Within r2SCAN, a (110) slab of Co$_{4}$NbTi$_{5}$ [P4/mmm] (4.2 Å slab) (remark: doubtful) is found to have a calculated band gap of 0.00 eV.